{"compound": "NaCaSb", "space_group": "P4/nmm, no. 129", "system": "type: half-Heusler", "method": "the RPA on a second structure type (on r²SCAN's orbitals)", "RPA-calculated relative energy E_rel of the C1_b (half-Heusler) structure [meV per atom]": -6, "absolute RPA energy difference from the half-Heusler structure [meV per atom]": 6}
{"compound": "NaRaP", "space_group": "P6₃/mmc, no. 194", "system": "type: half-Heusler", "method": "the RPA on a second structure type (on r²SCAN's orbitals)", "RPA-calculated relative energy E_rel of the C1_b (half-Heusler) structure [meV per atom]": 29, "absolute RPA energy difference from the half-Heusler structure [meV per atom]": 29}